V_O defect in the interface region of a-ZrO$_{2}$ on a-Al$_{2}$O$_{3}$, depth in a-Al$_{2}$O$_{3}$ = 0.1 Å, relative to interface 1
functional: TASK
remark: one site in one model; the defect moves or rebonds away from this site; a lower structure may be missing; the same calculation in HSE06 missed its lab check
thermodynamic charge-state transition energy (+2/+1) measured from the valence band top of amorphous ZrO$_{2}$: 4.01 eV